Within DFT (r2SCAN), a (131) slab of orthorhombic Ga3Fe2Mn [No. 65] is found to have a CO2 adsorption energy ΔE_ads in the molecular state from r2SCAN of -0.06 eV. Within DFT (r2SCAN), a (10-14) slab of hexagonal PtDyAs [No. 194] is found to have a CO2 adsorption energy ΔE_ads in the molecular state from r2SCAN of -2.02 eV. Within DFT (r2SCAN), the (001) surface of PrZnAl [C2/m] is found to have a CO2 adsorption energy ΔE_ads in the molecular state from r2SCAN of -1.88 eV. Within DFT (r2SCAN), the (010) surface of RuTlSn4 [Cmcm] is found to have a CO2 adsorption energy ΔE_ads in the molecular state from r2SCAN of -0.12 eV. Within DFT (r2SCAN), a (10-10) slab of GaTi2N MAX phase is found to have a CO2 adsorption energy ΔE_ads in the molecular state from r2SCAN of -1.82 eV. Within DFT (r2SCAN), a (103) slab of tetragonal TaAs [No. 109] is found to have a CO2 adsorption energy ΔE_ads in the molecular state from r2SCAN of -0.72 eV.